First-principles data

Compound & Space group & System & Functional & Remark & Result \\
\hline
otherwise H-covered Si(110) & - & band of the twist of SiH2 bonded to two Si (mixed with the rock of SiH3 bonded to Si; one mode per cell) at the reacting site before the step Si2H5* → SiH* + SiH4(g) (at two bonded surface atoms (Si-Si2H5 and Si-H)), 1.3 nm² cell & PBEsol & - & wave number (harmonic) 643 cm⁻¹ \\
α-cristobalite SiO$_2$(101) with a single-silanol density of 4.9 nm⁻² & - & band of the antisymmetric N-C stretch of CH3 bonded to N (mixed with the rock of CH3 bonded to N; bend of OH bonded to Si; the lower in wavenumber of 2 such; one mode per cell) at the reacting site after the step O-H* + HfCp(NMe2)3 → O-Hf(C5H5)(NMe2)2* + HNMe2, 1.6 nm² cell & rev-vdW-DF2 & such values missed their lab check in r2SCAN+rVV10; the product may have lower forms & wave number (harmonic) 1108 cm⁻¹ \\
monoclinic hafnium oxide & P2$_1$/c & H interstitial next to a Nb-for-Hf substitution, charge +1, C1 symmetry, local vibrational mode: the highest of 2, mainly a stretch of O-H & PBEsol at r2SCAN's lattice & - & wave number within the harmonic approximation 3202 cm⁻¹ \\
(0001)-oriented β-Si$_3$N$_4$ with 6.0 NH$_2$ and 6.0 NH surface species per nm² & - & band of the wag of NH2 bonded to two Si (one mode per cell) at the reacting site before the step N-MoCl4* + NH3 → N-MoCl3(NH2)* + HCl (earlier: MoCl5 binds at N-H and loses Cl as HCl; one surface proton had also moved), 1.5 nm² cell & rev-vdW-DF2 & such values missed their lab check in r2SCAN+rVV10 & wave number (harmonic) 1223 cm⁻¹ \\